When the initial uptake of bis(ethylcyclopentadienyl)ruthenium with no inhibitor on Si0.5Ge0.5(100)-(2×1), with one H on each dimer atom versus methylated amorphous SiO2 (a model of SiOCH), with 2.8 Si-CH3 and 1.4 OH per nm² (precursor at 10 Pa) is calculated with transition-state theory on rev-vdW-DF2//r²SCAN+rVV10 (no better than guessing on published processes) (remark: this method missed its lab check on sticking probabilities; first steps on ideal surfaces, not a film's selectivity; one patch of a glass that a learned potential made; the limits are for a further step that takes 1 s or no time; the slab may have a lower form; this approach missed its lab check on selectivity; uptake on SiOCH may be too high), the lower bound on log10 S at 150 °C (S being the uptake rate on H-terminated SiGe divided by that on SiOCH) is -0.8 and the upper limit of log10 S at 150 °C (S = uptake rate on H-terminated SiGe divided by that on SiOCH) is 2.2.